First-principles data

## reaction of adsorbed cyclo[C(CHO)CHCHCHCH] with adsorbed O to adsorbed cyclo[C(CO)CHCHCHCH] and OH on Ir(100)
RPBE//rev-vdW-DF2 results
E$_{TS}$ − E$_{IS}$, with the reactants adsorbed separately as the initial state: 0.79 eV

## surface reaction CH$_{3}$OH(ads) + O(ads) → CH$_{3}$O(ads) + OH(ads) on Ru(0001) bearing 5.9 preadsorbed O per nm², surface cell area 1.02 nm²
optB88-vdW//rev-vdW-DF2 results
remark: the same calculation in rev-vdW-DF2 missed its lab check on clean surfaces' barriers
E$_{TS}$ − E$_{IS}$, with the reactants adsorbed separately as the initial state: 0.38 eV
E$_{a}$,rev (from separately adsorbed products): 0.05 eV
difference in gas-referenced transition-state energy between the covered and clean surfaces (covered − clean): 0.29 eV

## reaction Cu(hfac)(cod)* + O* → Cu(hfac)* + cyclo[CH(O)CH2CH2CHCHCH2CH2CH]* on Cu(111), cod: 1,5-cyclooctadiene, hfac: hexafluoroacetylacetonate
optB88-vdW//rev-vdW-DF2 results
remark: the same calculation in rev-vdW-DF2 missed its lab check; the saddle is only one stage's, and another may be higher; the barrier may be far too high, as the path may not begin at the reactant's lowest pose; DFT didn't follow the whole path
E$_{TS}$ − E$_{IS}$, with the reactants adsorbed separately as the initial state: 1.28 eV

## the reaction ZrCp2Cl2* + AlCl2* → ZrCp2Cl* + AlCl3* on Al-terminated D023-ZrAl3(110)
rev-vdW-DF2 results
remark: this method missed its lab check; a lower minimum lies just before the saddle; the top lies below the separated reactants or products
E$_{TS}$ − E$_{IS}$, with the reactants adsorbed separately as the initial state: -0.21 eV

## reaction ScCp2Cl* + SiH3* → ScCp2* + SiH3Cl* on Sc/Si-terminated ScSi(010) (axes c < a < b)
optB88-vdW//rev-vdW-DF2 results
remark: the same calculation in rev-vdW-DF2 missed its lab check
E$_{TS}$ − E$_{IS}$, with the reactants adsorbed separately as the initial state: 1.63 eV

## the reaction (Cp)* + O* → cyclo[CCHCHCHCH]* + OH* on Rh(100)
RPBE//rev-vdW-DF2 results
E$_{TS}$ − E$_{IS}$, with the reactants adsorbed separately as the initial state: 1.26 eV

## the reaction SiH4* + F* → SiH3* + HF* on Si-terminated NbSi2(10-12) precovered with 16.3 F per nm², 1.53 nm² cell
optB88-vdW//rev-vdW-DF2 results
remark: the same calculation in rev-vdW-DF2 missed its lab check on clean surfaces' barriers; the surface itself rearranges; it may split as it lands; the layer rearranges into a higher form than its reference, and a lower one may exist; the layer has a lower arrangement that the search missed; may include a further rebuilding of the surface; only an estimate, as no saddle converged
E$_{TS}$ − E$_{IS}$, with the reactants adsorbed separately as the initial state: 3.12 eV

## reaction of adsorbed MoBr$_{4}$ with adsorbed SiH$_{3}$ to adsorbed MoBr$_{3}$ and adsorbed SiH$_{3}$Br on Si-terminated hexagonal MoSi$_{2}$(10$\bar{1}$1)
RPBE//rev-vdW-DF2 results
remark: the surface itself rearranges; the path's real top is probably higher; only an estimate, as no saddle converged; further bonds break past the saddle
E$_{TS}$ − E$_{IS}$, with the reactants adsorbed separately as the initial state: 0.45 eV

## elementary step H$_{2}$* + I* → HI* + H* on HfN(100) with mixed Hf/N termination
optB88-vdW//rev-vdW-DF2 results
remark: the same calculation in rev-vdW-DF2 missed its lab check; freeing the products takes more than this barrier; the path's real top is probably higher; only an estimate, as no saddle converged; a reactant or product has no intact minimum
E$_{TS}$ − E$_{IS}$, with the reactants adsorbed separately as the initial state: 1.96 eV

## step NH$_{3}$* + O* → NH$_{2}$* + OH* on the C54 TiSi$_{2}$(131) surface terminated by Si/Ti (setting a < b < c)
optB88-vdW//rev-vdW-DF2 results
remark: the same calculation in rev-vdW-DF2 missed its lab check
E$_{TS}$ − E$_{IS}$, with the reactants adsorbed separately as the initial state: 1.24 eV

## reaction Ni(EtCp)2* + H* → Ni(EtCp)* + EtCpH* on Ni(111), EtCpH: 1-ethylcyclopentadiene
rev-vdW-DF2 results
remark: this method missed its lab check; the path may rise further; only an estimate, as no saddle converged
E$_{TS}$ − E$_{IS}$, with the reactants adsorbed separately as the initial state: 0.38 eV

## the reaction Al(C2H5)3Cl* + TiCpCl2* → Ti(C2H5)CpCl2* + Al(C2H5)2Cl* on Al-terminated Al3Ti(110)
rev-vdW-DF2 results
remark: this method missed its lab check; only an estimate, as no saddle converged
E$_{TS}$ − E$_{IS}$, with the reactants adsorbed separately as the initial state: 1.67 eV

## the reaction MoCl4* + B* → MoCl3* + BCl* on Mo(321) precovered with 16.2 B per nm², 1.11 nm² cell
r²SCAN+rVV10//rev-vdW-DF2 results
remark: the same calculation in rev-vdW-DF2 missed its lab check on clean surfaces' barriers; a pose with a barely broken bond is lower; an adsorbed state may be short-lived; it may split as it lands; the search may have missed a lower arrangement of the layer; only an estimate, as no saddle converged
E$_{TS}$ − E$_{IS}$, with the reactants adsorbed separately as the initial state: 0.15 eV

## reaction Pt(MeCp)(CH3)3* + O* → Pt(cyclo[C(CH2)CHCHCHCH])(CH3)3* + OH* on Pt(111)
rev-vdW-DF2 results
remark: this method missed its lab check
E$_{TS}$ − E$_{IS}$, with the reactants adsorbed separately as the initial state: 0.75 eV

## reaction H2* + Cl* → HCl* + H* on Si-terminated tetragonal WSi2(112) precovered with 8.0 Cl per nm², surface cell area 1.24 nm²
optB88-vdW//rev-vdW-DF2 results
remark: the same calculation in rev-vdW-DF2 missed its lab check on clean surfaces' barriers; the surface itself rearranges; the layer rearranges into a lower form than its reference; the layer has a lower arrangement that the search missed; the barrier may be too high, as the path starts above the reactants' lowest state; may include a further rebuilding of the surface; DFT didn't follow the whole path
E$_{TS}$ − E$_{IS}$, with the reactants adsorbed separately as the initial state: 1.52 eV

## surface step SiH$_{4}$* + Cl* ⟶ SiH$_{3}$* + HCl* on Mo$_{5}$Si$_{3}$(110) terminated by Si
optB88-vdW//rev-vdW-DF2 results
remark: the same calculation in rev-vdW-DF2 missed its lab check; only an estimate, as no saddle converged
E$_{TS}$ − E$_{IS}$, with the reactants adsorbed separately as the initial state: 2.13 eV

## elementary step Si$_{2}$H$_{6}$* + I* → SiH$_{3}$SiH$_{2}$* + HI* on HfSi(210) with Si termination (b < c < a setting)
RPBE//rev-vdW-DF2 results
remark: an adsorbate has partly split; the barrier may be too low, as DFT didn't follow the whole path; the barrier may be far too high, as the path may not begin at the reactant's lowest pose
E$_{TS}$ − E$_{IS}$, with the reactants adsorbed separately as the initial state: 1.80 eV